Relaxed structures from a DFT study of randomly placed Rh atoms on Al sites in Al (Fm-3m); 12.0 per 100 lattice sites

They can include metastable forms, forms that only their symmetry keeps from distorting, and reference structures, such as a clean host or a free molecule. Many lattices were held, and may come from another functional. Learned potentials proposed many of the starting structures, and made any amorphous part.

A periodic cell (183 Al and 25 Rh atoms), relaxed in PBEsol with the lattice free:
208
Lattice="3.9248 -9.9052 9.8711 3.9052 -7.906 -11.8193 13.7451 5.9554 0.0086" pbc="T T T"
Al 17.621 -1.936 -11.764
Al 5.909 -7.951 -9.914
Al 11.842 -5.971 -9.912
Al 10.12 -3.901 -9.851
Al 17.627 -3.925 -9.882
Al 13.461 -3.837 -9.863
Al 15.652 -2.032 -9.893
Rh 7.95 -6.083 -9.823
Rh 5.867 -9.897 -8.111
Al 7.806 -4.024 -8.082
Al 5.91 -5.876 -8.045
Al 9.81 -5.931 -7.967
Al 11.778 -7.953 -7.871
Al 4.052 -7.911 -7.865
Al 7.728 -7.915 -7.895
Al 13.675 -5.808 -7.889
Al 13.574 -2.008 -7.89
Al 9.746 -9.89 -7.83
Al 17.779 -5.862 -7.846
Rh 11.71 -4.026 -7.773
Al 15.708 -3.889 -7.842
Al 15.715 0.008 -7.792
Al 7.529 -9.869 -6.022
Rh 5.9 -7.863 -5.988
Al 15.706 -5.848 -5.95
Al 17.946 -3.934 -5.983
Al 9.749 -11.849 -5.872
Al 9.727 -7.896 -5.922
Al 4.09 -5.906 -5.891
Al 7.717 -5.945 -5.855
Al 11.714 -5.881 -5.888
Rh 1.976 -3.976 -5.888
Al 9.722 -4.018 -5.943
Al 13.664 -3.908 -5.896
Al 7.882 -1.974 -5.921
Al 15.737 -1.99 -5.903
Al 13.734 -0.027 -5.905
Rh 5.89 -11.915 -5.762
Al 11.761 -9.901 -5.831
Al 13.72 -7.825 -5.849
Al 17.737 -7.812 -5.841
Al 5.982 -3.938 -5.836
Al 11.618 -1.995 -5.844
Al 4.101 -7.867 -4.06
Al 15.742 -11.933 -4.001
Al 7.706 -7.888 -3.981
Al 15.757 0.054 -3.993
Al 13.722 1.917 -3.961
Al 9.764 -13.914 -3.909
Al 7.788 -11.873 -3.889
Al 9.635 -9.893 -3.947
Al 13.794 -9.942 -3.876
Al 11.759 -7.91 -3.868
Al 19.603 -7.929 -3.873
Al 15.748 -7.816 -3.91
Rh 5.933 -5.954 -3.876
Al 9.74 -5.904 -3.894
Al 13.744 -5.853 -3.877
Al 17.715 -5.888 -3.877
Al 4.047 -4.025 -3.892
Al 15.781 -3.926 -3.949
Al 13.664 -1.935 -3.89
Al 7.93 0.013 -3.884
Al 11.626 -0.016 -3.924
Al 11.787 -11.959 -3.846
Al 5.91 -9.933 -3.85
Al 17.706 -9.937 -3.848
Al 11.69 -3.895 -3.826
Al 5.926 -1.997 -3.828
Al 9.675 -1.991 -3.792
Al 7.732 -3.918 -3.693
Rh 15.661 -13.892 -2.09
Rh 7.744 -1.811 -2.104
Rh 7.822 -9.898 -1.97
Al 9.698 -7.967 -2.019
Al 13.811 -7.872 -1.962
Al 4.053 -5.901 -2
Al 7.709 -5.878 -1.968
Al 11.704 -5.889 -1.955
Rh 15.676 -5.806 -1.982
Rh 9.818 -4.076 -2.034
Al 1.913 -3.969 -1.962
Al 17.648 -3.91 -1.954
Al 3.907 -1.995 -2.036
Al 15.806 -1.884 -1.989
Al 5.937 0.093 -1.986
Rh 9.884 0.277 -1.988
Al 11.721 2.095 -1.98
Al 13.697 4.032 -1.972
Al 7.801 -13.935 -1.928
Al 13.849 -11.993 -1.913
Al 9.762 -11.888 -1.929
Al 17.575 -11.947 -1.904
Al 5.925 -11.827 -1.877
Al 11.785 -9.946 -1.943
Al 15.716 -9.921 -1.939
Rh 19.642 -9.91 -1.949
Al 5.883 -7.928 -1.944
Al 17.659 -7.897 -1.945
Al 13.788 -3.908 -1.948
Al 13.718 0.022 -1.938
Al 9.867 -15.793 -1.808
Rh 5.752 -3.944 -1.786
Al 11.453 -1.92 -1.843
Al 11.771 -13.947 -1.734
Al 7.972 -3.697 -0.305
Al 8.06 -0.133 -0.199
Rh 4.008 -7.867 -0.096
Al 7.85 -7.909 -0.055
Al 11.741 -7.901 -0.051
Al 9.745 -5.914 -0.086
Al 11.661 -3.912 -0.068
Al 5.922 -1.973 -0.123
Al 13.713 -1.956 -0.063
Al 1.998 -1.942 -0.099
Al 9.782 2.161 -0.076
Rh 11.745 3.991 -0.066
Al 7.768 -15.838 0.028
Rh 9.7 -13.751 -0.003
Al 7.833 -11.922 0.014
Al 11.736 -11.872 0.016
Rh 15.724 -11.667 0.046
Al 5.878 -9.871 -0.027
Al 9.726 -9.877 -0.028
Al 13.778 -9.903 -0.027
Al 17.685 -9.908 -0.006
Al 19.574 -7.939 -0.034
Al 15.689 -7.846 -0.002
Al 17.632 -5.953 -0.018
Al 5.879 -5.879 0.027
Al 13.773 -5.877 -0.047
Al 3.917 -3.906 -0.023
Al 15.767 -3.905 -0.032
Al 3.985 0.027 -0.017
Al 11.641 0.021 -0.027
Al 15.796 -0.01 -0.019
Al 5.987 2.012 0.044
Al 13.65 2.071 -0.019
Rh 9.895 -1.963 0.277
Al 13.803 -11.948 1.935
Al 5.821 -7.927 1.941
Al 17.677 -3.95 1.915
Al 1.941 -3.932 1.916
Al 13.741 -3.938 1.925
Al 7.885 -2.005 1.948
Al 15.762 -1.986 1.941
Al 5.922 -0.025 1.943
Al 13.743 0.045 1.937
Al 11.675 2.137 1.91
Al 7.835 -13.904 2.026
Al 5.891 -11.924 2.05
Al 9.79 -11.917 1.974
Al 7.828 -9.903 2.049
Al 11.817 -9.912 1.996
Al 15.635 -9.88 2.036
Al 9.841 -7.937 1.98
Al 13.709 -7.904 2.04
Al 17.677 -7.94 2.036
Al 3.922 -5.94 1.977
Al 7.875 -5.928 1.956
Al 11.743 -5.92 1.969
Al 5.912 -3.935 1.998
Al 9.819 -3.943 1.998
Al 3.925 -2.031 1.967
Al 11.801 -1.981 2.001
Al 9.828 -0.005 1.996
Al 15.71 -5.936 2.068
Rh 13.659 -10 3.885
Al 7.839 -11.955 4.033
Al 5.838 -9.895 4.025
Al 3.879 -7.992 4.027
Al 7.853 -7.932 4.023
Al 15.589 -7.933 4.023
Al 5.848 -5.958 3.985
Al 17.686 -5.975 4.023
Al 7.896 -3.999 3.988
Al 15.721 -3.973 4.002
Al 3.773 -3.938 4.011
Al 13.79 -2.006 4.023
Al 11.811 0.045 3.965
Al 15.695 -0.043 4.005
Al 9.83 -9.89 4.055
Al 11.786 -7.944 4.099
Al 9.895 -6.027 4.114
Al 13.699 -5.831 4.086
Al 11.828 -3.97 4.102
Al 9.879 -2.003 4.075
Al 5.857 -11.939 5.921
Rh 9.768 -8.01 5.926
Al 13.726 -7.888 5.943
Al 3.845 -5.919 5.949
Rh 11.816 -5.946 5.89
Al 15.711 -5.872 5.905
Al 7.896 -9.902 5.963
Al 5.792 -7.994 5.954
Al 7.846 -5.994 5.951
Al 9.854 -3.997 5.968
Rh 17.654 -4.046 5.967
Rh 13.789 -3.827 6.007
Al 15.714 -2.106 5.962
Al 11.876 -1.95 5.979
Al 11.804 -7.822 7.802
Al 9.894 -6.008 7.818
Al 13.736 -5.806 7.802
Al 5.84 -9.874 7.881
Al 3.851 -7.984 7.924
Al 7.894 -7.895 7.887
Al 15.699 -3.971 7.972

A periodic cell (183 Al and 25 Rh atoms), relaxed in PBEsol with the lattice free:
208
Lattice="3.9514 -7.8668 -11.8303 -11.8014 3.9465 -7.878 7.8897 11.8381 -3.973" pbc="T T T"
Al -0.041 6.122 -21.773
Al -1.894 3.967 -21.655
Al -5.921 -2.076 -19.706
Al -3.941 0.051 -19.737
Al -1.927 1.984 -19.707
Al -3.913 3.945 -19.724
Al 0.075 3.967 -19.728
Al 2.005 5.925 -19.671
Al -1.915 5.95 -19.711
Al 5.93 5.955 -19.702
Al 0.004 7.916 -19.693
Rh -0.122 2.011 -17.922
Al -5.828 -3.973 -17.793
Al -7.898 -2.15 -17.8
Al -3.906 -2.018 -17.813
Al -5.935 -0.019 -17.804
Al -1.895 0.038 -17.751
Al 5.905 3.968 -17.766
Al 2.061 7.889 -17.752
Al 3.866 1.865 -17.703
Al -3.965 1.987 -17.74
Al -1.836 3.941 -17.702
Al -3.932 5.916 -17.745
Rh 3.862 5.878 -17.694
Al 0.014 5.971 -17.688
Al -1.992 7.944 -17.693
Al 0.039 9.912 -17.733
Al 1.826 3.805 -17.561
Al 0.311 0.187 -16.032
Al 0.032 -3.924 -15.752
Al -5.84 -2.027 -15.81
Al 1.984 -1.983 -15.79
Al -1.786 -1.892 -15.796
Al -7.818 -0.073 -15.827
Al -3.843 0.016 -15.8
Al 3.818 0.016 -15.792
Al -5.97 2.029 -15.798
Al 5.967 1.973 -15.81
Al -1.751 2.064 -15.845
Al -3.914 3.933 -15.823
Al 3.945 3.989 -15.82
Al -1.899 5.932 -15.751
Al 5.875 5.943 -15.809
Al 2.006 5.971 -15.791
Al -3.977 7.928 -15.783
Al 3.989 7.862 -15.767
Al -1.945 9.923 -15.788
Al -3.855 -3.974 -15.685
Rh 2.184 2.01 -15.696
Al 7.883 3.97 -15.736
Rh 0.004 4.172 -15.711
Al 0.097 7.964 -15.747
Al 2.101 9.852 -15.728
Al 0.201 2.076 -13.974
Rh 0.06 -1.821 -13.946
Al -1.732 0.1 -13.863
Al -7.929 1.997 -13.855
Al -3.855 2.039 -13.858
Al 1.979 3.955 -13.883
Al -3.937 9.982 -13.862
Al -1.905 -3.926 -13.799
Al 1.972 -3.882 -13.801
Al -3.849 -1.905 -13.79
Rh 3.946 -1.904 -13.829
Al 1.966 0.011 -13.842
Al 5.822 0.036 -13.829
Al -5.852 0.059 -13.811
Al 3.897 2.044 -13.789
Al 7.943 2.036 -13.821
Al -5.958 3.947 -13.824
Al -1.823 3.952 -13.79
Al 5.801 4.017 -13.761
Al -3.917 5.855 -13.83
Al 0.118 5.96 -13.804
Al -5.96 7.857 -13.845
Al -1.945 7.895 -13.821
Rh 1.948 7.9 -13.771
Al 3.965 9.746 -13.782
Al 0.106 9.858 -13.793
Al -1.953 11.876 -13.816
Al 0.055 -5.974 -13.747
Rh 9.765 3.999 -13.666
Al 7.873 5.927 -13.719
Al 3.819 5.976 -13.706
Al 5.984 7.777 -13.69
Al 0.013 -3.935 -11.878
Al 3.903 -3.897 -11.899
Al 1.906 -1.956 -11.905
Al -1.835 -1.922 -11.876
Al 5.811 -1.936 -11.889
Al 3.84 0.011 -11.904
Al 0.107 0.169 -11.86
Rh 2.079 1.969 -11.924
Al 5.908 1.958 -11.859
Al 7.85 3.942 -11.866
Al 9.856 5.943 -11.891
Al -3.93 7.857 -11.892
Rh 8.005 7.9 -11.907
Al -5.883 9.885 -11.913
Al -1.931 9.863 -11.875
Al -4 11.876 -11.87
Al -2.052 13.872 -11.909
Al -7.748 0.036 -11.756
Al -3.844 0.061 -11.804
Al -9.852 1.916 -11.834
Al -5.827 2.037 -11.794
Al -1.906 1.998 -11.77
Al 0.134 3.802 -11.815
Al -7.935 3.975 -11.834
Al 3.788 4.015 -11.769
Rh 5.792 5.839 -11.834
Al -5.895 5.855 -11.814
Al -1.823 5.864 -11.808
Al 3.912 7.855 -11.794
Al 2.026 9.837 -11.807
Al 0.112 11.826 -11.848
Al 1.989 -6.019 -11.749
Al -3.831 3.955 -11.696
Al 0.112 7.897 -11.722
Al 1.882 5.983 -11.636
Al 7.83 5.985 -10.04
Al 6.052 7.915 -9.96
Al 0.003 13.863 -9.957
Al 1.955 -3.92 -9.876
Al -1.956 0.027 -9.87
Al 5.778 0.011 -9.887
Al 1.913 0.074 -9.886
Rh -3.913 2.029 -9.859
Al 3.856 1.986 -9.9
Al -9.951 3.902 -9.893
Al 5.874 3.993 -9.92
Rh -0.063 5.931 -9.923
Al -5.903 7.862 -9.863
Al -1.939 7.884 -9.905
Al 9.824 7.901 -9.938
Al 3.988 9.831 -9.902
Al -3.907 9.873 -9.909
Al -1.956 11.885 -9.883
Al -0.009 -2.02 -9.826
Al 3.838 -1.895 -9.789
Al -5.78 0.12 -9.817
Rh -0.037 1.833 -9.837
Al -7.913 2.067 -9.784
Al 1.726 3.843 -9.778
Al -5.872 3.938 -9.801
Al -1.678 3.903 -9.784
Al -7.927 5.832 -9.798
Al -3.898 5.956 -9.813
Al 3.994 6.032 -9.827
Rh 2.13 7.981 -9.79
Al 0.072 9.89 -9.834
Al 2.027 11.96 -9.839
Al 1.847 5.948 -8.052
Rh 5.854 10.047 -8.096
Al 3.9 4.014 -7.974
Rh 8.061 7.794 -8.043
Al 0.031 7.86 -8.006
Al 3.97 11.86 -7.971
Al -1.932 -1.991 -7.919
Al 1.879 -1.957 -7.887
Al -0.052 0.041 -7.9
Al -3.903 0.088 -7.859
Al 5.806 1.924 -7.913
Al -5.834 2.029 -7.864
Al -1.875 2.01 -7.934
Al 1.878 1.98 -7.916
Al -3.825 3.88 -7.923
Rh -7.719 3.95 -7.874
Al -1.829 5.846 -7.947
Al -5.865 5.883 -7.875
Al 5.987 6.095 -7.863
Al 4.087 7.998 -7.917
Al 1.984 9.845 -7.881
Rh 3.838 0.023 -7.825
Al -3.833 7.93 -7.823
Al -1.972 9.789 -7.789
Al -0.064 11.832 -7.77
Rh 0.001 3.902 -7.663
Al 7.657 9.679 -6.2
Rh -1.856 7.683 -6.078
Al -3.822 5.899 -6.017
Al -0.004 5.893 -5.962
Al 3.908 5.959 -5.993
Al 4.116 9.831 -5.991
Al 5.969 11.829 -6.018
Al -0.037 -2.017 -5.869
Al 1.92 0.016 -5.945
Al -1.981 0.09 -5.943
Rh -3.897 2.024 -5.879
Al 3.831 1.963 -5.941
Al -5.838 3.904 -5.918
Al -1.939 3.866 -5.907
Al 1.931 3.943 -5.91
Al 1.946 7.879 -5.926
Al 0.078 1.999 -5.833
Rh 5.853 7.824 -5.832
Al -0.021 0.024 -4.002
Al 4.007 7.93 -3.991
Al 5.96 9.995 -3.956
Al -1.996 2.031 -3.936
Rh 2.003 2.028 -3.867
Al 3.875 3.916 -3.949
Al 0.009 3.956 -3.851
Al 1.887 5.986 -3.944
Al 3.943 5.924 -2.054
Al 0.003 1.911 -1.971
Al 1.93 3.908 -1.968
Rh -0.007 -0.025 -0.135

A periodic cell (183 Al and 25 Rh atoms), relaxed in PBEsol with the lattice free:
208
Lattice="0.0052 7.8541 11.8234 -0.0068 -11.8674 7.9397 15.7209 0.0096 0.0006" pbc="T T T"
Al 11.77 -0.09 0.102
Al 7.867 -0.049 0.063
Al 0.049 -2.021 1.95
Al 3.83 -1.996 2.004
Rh 7.788 -1.957 1.973
Rh 11.996 -1.983 1.985
Al 5.918 -0.088 1.992
Al 1.902 -0.044 2.024
Al 9.826 -0.004 1.996
Al 13.803 -0.044 1.987
Al 9.862 -2.093 3.672
Rh 0.073 -3.907 3.784
Al 7.917 -3.896 3.806
Al 11.81 -3.932 3.827
Al 7.864 -0.062 3.913
Al 11.822 -0.129 3.893
Al 1.973 1.995 3.922
Al 9.828 1.981 3.89
Al 13.792 1.996 3.913
Al 5.844 2.05 3.925
Al 3.906 -3.96 3.978
Al 1.82 -2.033 4.029
Al 5.938 -2.014 3.964
Al 13.883 -2.004 4.01
Al 0.011 0.02 3.999
Al 3.916 -0.002 3.966
Al 14.04 -4.104 5.699
Al 11.841 -5.866 5.831
Al 5.872 -7.848 5.934
Al 13.844 -7.767 5.934
Al 1.773 -3.983 5.866
Al 11.808 -2.072 5.946
Al 3.913 -2.037 5.946
Al 9.868 -0.113 5.902
Al 11.791 1.882 5.906
Al 0.054 2.001 5.925
Al 7.853 1.983 5.888
Al 1.839 -7.832 5.957
Al 9.813 -7.82 6.01
Rh 0.111 -5.926 5.953
Al 3.912 -5.949 5.978
Al 7.815 -5.872 5.991
Al 5.904 -3.98 6.011
Al 9.824 -3.98 5.952
Al 7.901 -2.059 5.965
Rh 15.707 -1.843 5.996
Al 1.949 -0.042 5.966
Al 5.868 -0.019 5.965
Al 13.754 -0.047 5.968
Al 3.881 2.036 6.043
Al 2.026 3.91 6.12
Al 13.805 -2.014 7.843
Rh 1.974 1.806 7.81
Al 13.733 -9.879 7.926
Al 1.908 -9.749 7.935
Rh 15.541 -8.079 7.904
Al 11.782 -7.744 7.927
Al 1.811 -6.098 7.914
Al 13.949 -5.98 7.915
Al 11.905 -4.092 7.924
Al 0.018 -3.994 7.929
Rh 7.846 -3.88 7.86
Al 1.905 -2.053 7.911
Al 9.88 -2.049 7.881
Al 3.857 -0.109 7.922
Al 0.038 0.022 7.91
Al 7.839 -0.015 7.922
Al 9.875 1.871 7.869
Al 13.726 1.859 7.908
Al 5.884 1.999 7.898
Al 11.815 3.889 7.866
Al 7.91 3.951 7.877
Al 3.849 -11.829 7.96
Al 5.857 -9.87 7.966
Al 9.809 -9.857 7.99
Al 3.918 -7.894 7.999
Al 9.701 -5.855 8.013
Al 3.849 -4.04 7.988
Al 5.877 -2.046 7.956
Rh 11.79 -0.078 7.976
Al 0.011 3.772 7.963
Rh 4.01 4.057 7.97
Al 7.789 -7.849 8.116
Al 5.97 -5.937 8.143
Al 3.89 1.985 9.712
Al 1.943 3.72 9.705
Rh 3.913 -2.063 9.842
Al 11.816 -1.999 9.848
Al 1.867 0.037 9.783
Al 5.848 -0.05 9.834
Al 13.726 3.875 9.831
Al 0.051 5.93 9.797
Al 11.789 5.939 9.825
Al 3.891 -9.866 9.908
Al 7.771 -9.875 9.927
Al 11.827 -9.862 9.901
Al 0.056 -9.769 9.859
Rh 2.028 -8.035 9.919
Rh 5.799 -8.032 9.9
Al 13.781 -7.852 9.87
Al 9.868 -7.819 9.895
Al 3.758 -6.037 9.934
Rh 11.865 -5.9 9.857
Al 1.933 -3.954 9.924
Al 9.819 -3.97 9.861
Al 13.8 -4.008 9.909
Al 5.984 -3.932 9.873
Al 7.944 -2.01 9.856
Al 9.852 -0.118 9.867
Al 13.74 -0.07 9.85
Al 11.742 1.856 9.861
Rh 15.557 1.905 9.949
Al 7.882 1.978 9.891
Al 5.885 3.924 9.873
Al 9.868 3.967 9.854
Al 3.903 5.907 9.856
Al 7.903 5.89 9.865
Al 0.209 -6.118 9.987
Rh 7.962 -5.889 10.015
Al 15.67 -1.981 9.972
Al 7.834 -7.843 11.745
Al 5.903 -6.015 11.677
Al 3.856 0 11.715
Al 0.017 3.852 11.73
Al 1.952 5.84 11.747
Al 3.782 -7.866 11.843
Al 11.805 -7.862 11.821
Al 13.756 -5.982 11.83
Al 9.879 -5.93 11.803
Al 3.93 -3.972 11.768
Al 7.874 -3.958 11.831
Al 11.811 -3.945 11.759
Al 5.797 -1.975 11.782
Al 1.999 -1.888 11.808
Al 7.891 -0.11 11.833
Al 1.879 1.892 11.831
Al 9.822 1.952 11.84
Al 13.756 1.955 11.828
Al 3.864 3.859 11.848
Al 13.789 5.839 11.828
Al 0.19 -7.859 11.934
Rh 2.036 -5.83 11.942
Al 0.039 -3.973 11.866
Rh 9.851 -2.077 11.856
Rh 13.748 -1.988 11.861
Al 11.803 -0.126 11.861
Al 15.665 -0.009 11.855
Al 5.848 1.931 11.861
Al 5.884 5.869 11.852
Al 11.806 3.939 11.984
Al 7.906 3.956 11.978
Al 9.864 5.783 12.141
Al 2.025 -3.95 13.743
Rh 1.801 0.058 13.741
Al 9.842 -7.889 13.811
Al 7.832 -5.923 13.846
Al 5.818 -3.963 13.799
Al 9.872 -3.96 13.774
Al 13.754 -3.973 13.76
Al 11.842 -2.074 13.819
Al 0.017 -1.981 13.791
Al 7.876 -2.043 13.809
Al 9.871 -0.178 13.807
Al 5.866 -0.082 13.834
Al 13.718 -0.084 13.813
Al 7.881 1.86 13.787
Al 11.775 1.885 13.823
Rh 9.86 3.688 13.791
Al 1.932 3.849 13.835
Al 5.855 3.918 13.822
Al 5.823 -7.875 13.888
Al 13.815 -7.904 13.885
Al 3.874 -5.96 13.859
Al 0.113 -5.94 13.869
Al 11.825 -5.886 13.88
Al 3.788 -1.797 13.883
Al 3.815 1.769 13.91
Al 15.655 1.946 13.908
Al 13.853 3.888 13.877
Rh 11.826 -3.962 15.72
Rh 13.602 1.873 15.655
Al 5.853 -5.945 15.846
Al 9.883 -5.864 15.808
Al 13.776 -5.905 15.828
Al 7.835 -3.953 15.83
Al 0.178 -3.938 15.816
Al 13.798 -2.086 15.843
Al 5.76 -1.971 15.818
Al 1.959 -1.766 15.794
Al 7.908 -0.075 15.782
Al 11.811 -0.021 15.791
Al 15.625 0.061 15.785
Al 1.905 1.876 15.809
Al 5.913 1.928 15.775
Al 9.782 1.955 15.764
Al 2.003 -5.962 15.912
Al 3.782 -3.899 15.852
Al 9.893 -2.1 15.86
Rh 3.96 0.053 15.889
Al 5.872 -3.976 17.796
Al 13.7 -3.991 17.789
Al 0.04 -2.036 17.783
Al 7.846 -1.986 17.831
Al 11.811 -1.994 17.781
Al 3.827 -1.924 17.81
Rh 2.016 -3.991 17.874
Al 9.866 -4.012 17.859
Al 0.067 -4.021 19.731
